DFT results

O-site vacancy in 5:1 In:Hf amorphous oxide (cation atomic ratio), site-averaged by DFT-r2SCAN (remark: a learned potential made the glass; not checked against measurements) => lowest vacancy hopping barrier for a single hop in the +2 charge state 0.53 eV